DFT results

formula  space group  theory  remark  formation energy [eV per atom]  observed
Zr3MoN2  Imm2, #44  r²SCAN  doubtful: it includes the strain energy of another functional's geometry  -1.1  -
AuZnAl  F-43m, #216  PBE  -  -0.3  -
InAlO3  R32  MACE-MPA-0 (machine-learned potential)  -  -2.4  -
Ba2ZrRuO6  P4/mmm, #123  r²SCAN  doubtful: it includes the strain energy of another functional's geometry  -2.8  -
Y2Al3BN6  P3m1, #156  PBE  -  -1.0  -
TaN  P63mc, #186  PBEsol  -  -0.9  TaN (hexagonal): formation enthalpy = -252.5 kJ/mol
Rb3BrI2  P-3m1, #164  PBE  -  -1.7  -
InNbC2  P63mc, #186  PBEsol  -  0.6  -
Au2SnBi  P-6m2, #187  r²SCAN  -  -0.1  -
BAlAsSb  P3m1, #156  PET-OMat-S (machine-learned potential)  -  0.3  -
CdCl2  Fm-3m, #225  PBE+D3(BJ)  -  -1.0  CdCl2 (R-3m): formation enthalpy = -389 kJ/mol, or -1.344 eV/atom (298 K)
Nb2SSe2Te  P3m1  PBE+D3(BJ)  -  -0.8  -
ScAlN2  P3m1, #156  PBEsol  doubtful: it includes the strain energy of another functional's geometry  -1.5  -
HfTaAlC  P-3m1, #164  PET-MAD-S 1.6 (machine-learned potential)  -  -0.7  -
Ca4V3RuO12  I4/mmm  PBE+U  -  -2.7  -
Ag2Ga  P-62m  PBEsol  -  -0.1  -
Li2ClBr  Amm2, #38  r²SCAN  doubtful: it includes the strain energy of another functional's geometry  -1.8  -
Cr6GaBi  P-6m2, #187  LDA  doubtful  0.4  -
HfCoNiSi2  Cmme, #67  r²SCAN  -  -0.7  -
In4AlP5  R3m, #160  PBE  -  -0.3  -
Hf3SiO4  Imm2, #44  r²SCAN  doubtful: it includes the strain energy of another functional's geometry  -2.2  -
WReS3Te  P3m1, #156  MACE-MPA-0 (machine-learned potential)  doubtful: it includes the strain energy of another functional's geometry  -0.3  -
ScB3N4  Imm2, #44  SevenNet-0 (machine-learned potential)  doubtful: it includes the strain energy of another functional's geometry  -0.6  -
CoCu  Pmm2, #25  PBE  doubtful: it includes the strain energy of another functional's geometry  0.2  -